Formula  Symmetry  System  Theory  Result
theta-CuGa₂  -  Va(Ga)× defect, simulation box of 24 atoms  r²SCAN  density of states within about 0.4 eV of the Fermi energy 0.291 states/eV per atom
Al3 Cu4 Ru3  Pm  Pd(Cu) defect (next to 2 Al, 5 Cu and 5 Ru), doped with 25% palladium  r²SCAN  a 4.790 angstrom; lattice parameter b 4.250 angstrom; lattice constant c 6.793 angstrom; mean dopant–neighbour distance over the 12 closest atoms 2.677 angstrom; ΔV/V (per-atom volumes) 3.179 %